Within HSE06@PBE, an isolated sheet of WMoS<sub>4</sub> (biaxial in-plane strain ε = -0.5%) is found to have an ionisation energy of 5.98 eV.

Within PET-OMAD-S (machine-learned potential), Hg<sub>5</sub>S<sub>4</sub>Se [R3m] (remark: without LO-TO splitting) is found to have a top zone-centre optical mode of 277 cm-1.

MgCdS<sub>2</sub> [R3m] ((0001) biaxial strain, ε = -1%) was studied in PBE, where its hole effective mass (harmonic mean over directions) equals 0.477 mₑ, its strain energy E<sub>s</sub> equals 1.623 meV atom⁻¹ and its average in-plane normal stress (+ tensile, − compressive) equals -1.006 GPa.

Within PBEsol, westerveldite (iron arsenide) is found to have a net magnetization of 0.00 μB/atom.